Simulation summary

HSE06-D3(BJ)//r²SCAN+rVV10 predicts that the reaction PH3(g) → PH2* + H* (dissociative adsorption) at the two atoms of one dimer (bare Ge and bare Ge) on clean Si(001)-2×1 (2.36 nm² cell) (remark: r2SCAN+rVV10 missed its lab check on barriers; the adsorbed state is at another site) has an activation barrier from the adsorbed state of 1.19 eV.
ωB97M-V//r²SCAN+rVV10 gives the reaction O-H* + SiMe3(NC4H8) → O-SiMe3* + pyrrolidine (first ligand exchange) on hydroxyl-covered α-Al<sub>2</sub>O<sub>3</sub>(0001) surface bearing 15.3 bridging OH groups nm⁻² (1.37 nm² simulation cell) (remark: r2SCAN+rVV10 missed its lab check on barriers) an activation barrier from the adsorbed state of 2.03 eV, a ΔE‡ measured from the infinitely separated reactants of 1.06 eV, an activation energy of the reverse reaction starting from the adsorbed products of 2.10 eV and an overall reaction barrier, maximum energy rise from any state to a subsequent state, including product desorption of 2.03 eV.
r²SCAN on r²SCAN+rVV10 geometries predicts that the reaction Si-O + H2S → Si-SH + H-O of one molecule with one Si-O bond in a-SiO<sub>2</sub> (via the lowest-energy TS located among the bonds studied) (remark: barely checked against measurements; a learned potential made the glass; probably about 0.2 eV too low, to judge by coupled cluster on molecules) has an activation energy relative to the molecule's lowest-energy state next to the bond of 1.40 eV.
optB88-vdW//r²SCAN+rVV10 gives the reaction [C4H7O]* + Ru(tmm)(CO)3 → [C4H7O]Ru(tmm)(CO)2* + CO (Ru(tmm)(CO)3 = tricarbonyl(trimethylenemethane)ruthenium) at a full inhibitor layer of butanal (bound by butanal → C4H7O* + ½ H2; 5.6 per nm²) on clean TiN(100) surface (1.78 nm² periodic slab model) (remark: not checked against measurements; an unconfirmed saddle; its electronic state is in doubt) an E<sub>a</sub> from the adsorbed state of 2.90 eV.
rev-vdW-DF2//r²SCAN+rVV10 predicts that the etch step (*Si)GeHF2 → *SiF + GeHF(g) (GeHF leaving) on Si(111), with one H on each top Si atom (1.15 nm² cell) (remark: r2SCAN+rVV10 missed its lab check on barriers) has an energy barrier of 1.11 eV.
rev-vdW-DF2//r²SCAN+rVV10 predicts that the reaction N-H* + SiI4 → N-SiI3* + HI (first ligand exchange) on β-Si3N4(0001) with 6.0 NH2 and 6.0 NH per nm² (1.50 nm² cell) (remark: r2SCAN+rVV10 missed its lab check on barriers; a lower path may exist) has an activation barrier from the adsorbed state of 1.00 eV, a ΔE‡ measured from the infinitely separated reactants of 0.55 eV, an activation energy of the reverse reaction starting from the adsorbed products of 1.16 eV and an overall reaction barrier, maximum energy rise from any state to a subsequent state, including product desorption of 1.00 eV.
rev-vdW-DF2//r²SCAN+rVV10 gives the reaction Hf(NMe2)4 → Hf(NMe2)3* + NMe2* (Hf(NMe2)4 = tetrakis(dimethylamido)hafnium) at a full inhibitor layer of ethanol (bound by EtOH → C2H5O* + ½ H2; 6.7 per nm²), less one molecule per cell, on clean tungsten (110) surface (1.48 nm² periodic slab model) (remark: not checked against measurements; from a constrained structure, not a true saddle; its electronic state is in doubt; the reference layer relaxed to a lower form) an E<sub>a</sub> from the adsorbed state of 3.09 eV.
rev-vdW-DF2//r²SCAN+rVV10 predicts that the etch step H(g) → H (on its neighbour Ge), with none of the surface's bonds parted (the first reaction of H• near the Ge-Ge back bond of (*Ge)3GeCl) on Ge(111) with one Cl bonded to every outermost Ge atom (in-plane supercell area: 1.25 nm2) (remark: r2SCAN+rVV10 missed its lab check on barriers; a lower path may exist; another bond may react more easily; semilocal DFT tends to lower or remove radicals' barriers; the saddle may be that of another motion) has an intrinsic activation energy (relative to the adsorbed reactant) of 0.10 eV, a relative energy of the transition state, with the separated reactants as zero of 0.04 eV, a reverse reaction barrier of 0.57 eV and an effective barrier, defined as the largest rise from any state to a later state of 0.10 eV.
HSE06-D3(BJ)//r²SCAN+rVV10 gives the reaction O-H* + Ru(EtCp)2 → O-Ru(EtCp)* + EtCpH (Ru(EtCp)2 = bis(ethylcyclopentadienyl)ruthenium) on 4H-SiC(0001) slab with every top-layer silicon atom terminated by one OH group (0.98 nm² periodic slab model) (remark: r2SCAN+rVV10 missed its lab check on barriers; a higher saddle may lie on the way; crowded by its periodic images; on the hexagonally stacked one of this polytype's two terraces; the saddle covers only part of the step) an E<sub>a</sub> from the adsorbed state of 3.01 eV and a transition-state level, with the zero of energy at the separated reactants of 2.17 eV.
r²SCAN+rVV10 predicts that the reaction Ru(tmm)(CO)3 → Ru(tmm)(CO)2* + CO (Ru(tmm)(CO)3 = tricarbonyl(trimethylenemethane)ruthenium) at a full inhibitor layer of butanethiol (bound by BuSH + OH* → C4H9S* + H2O; 3.8 per nm²), less one molecule per cell, on disordered RuO<sub>2</sub> adlayer on Ru(0001) with surface OH coverage of 3.8 per nm² (model of native RuOx on Ru) (1.57 nm² periodic slab model) (remark: not checked against measurements; a spectator ligand has slipped on or left its metal; an unconfirmed saddle; one patch of a glass that a learned potential made; the reference layer relaxed to a lower form) has an E<sub>a</sub> from the adsorbed state of 2.60 eV.
rev-vdW-DF2//r²SCAN+rVV10 gives the reaction O-H* + Mo(NtBu)2(NMe2)2 → O-Mo(NtBu)(NHtBu)(NMe2)2* (Mo(NtBu)2(NMe2)2 = bis(tert-butylimido)bis(dimethylamido)molybdenum) on amorphous TiO<sub>2</sub> surface with an OH density of 4.1 nm⁻² (1.46 nm² periodic slab model) (remark: r2SCAN+rVV10 missed its lab check on barriers; one patch of a glass that a learned potential made) an E<sub>a</sub> from the adsorbed state of 0.24 eV and a transition-state level, with the zero of energy at the separated reactants of -1.17 eV.
r²SCAN+rVV10 predicts that the reaction Si2H6(g) → SiH3* + SiH3* (dissociative adsorption; SiH3 goes to the In atom and SiH3 to the P atom) at two top atoms that surface each other across a trough (bare In and bare P) on clean (110) surface of InP (computational cell spanning 1.47 nm^2) (remark: this method missed its lab check on barriers) has an E<sub>a</sub> (from the adsorbed state) of 0.87 eV, an energy of the activated complex with the isolated reactants taken as zero of 0.23 eV, an E<sub>a</sub>,rev of 0.87 eV and an overall reaction barrier, taken as the largest uphill energy difference from any earlier to any later state of 0.87 eV.
rev-vdW-DF2//r²SCAN+rVV10 predicts that the reaction N-H* + SiMe3(NMe2) → N-SiMe3* + HNMe2 (first ligand exchange) on aminated monoclinic HfO2(001), with 3.8 bridging NH2 and 3.8 bridging OH per nm² (1.06 nm² cell) (remark: r2SCAN+rVV10 missed its lab check on barriers) has an activation barrier from the adsorbed state of 1.49 eV, a ΔE‡ measured from the infinitely separated reactants of 0.88 eV, an activation energy of the reverse reaction starting from the adsorbed products of 1.42 eV and an overall reaction barrier, maximum energy rise from any state to a subsequent state, including product desorption of 1.49 eV.
rev-vdW-DF2//r²SCAN+rVV10 gives the reaction WCl5 → WCl3* + Cl* + Cl* (in which further bonds part too) on clean ruthenium (0001) surface (1.01 nm² periodic slab model) (remark: r2SCAN+rVV10 missed its lab check on barriers) an E<sub>a</sub> from the adsorbed state of 0.17 eV and a transition-state level, with the zero of energy at the separated reactants of -4.56 eV.